Computed values

With r2SCAN+rVV10, we obtain for a Cl atom (bonded to In, and to Cu of the surface; one of 3 alike) of intact adsorbed InCl3 on clean Cu(111) surface (adsorbed at an areal density of 1.14/nm²) (remark: at best metastable, as a reacted form is lower) a bond length Cl-In of 2.50 Å, a bond length Cl-Cu (to the surface) of 2.53 Å and a height above the adsorbate-free surface's top heavy atom of 2.7 Å.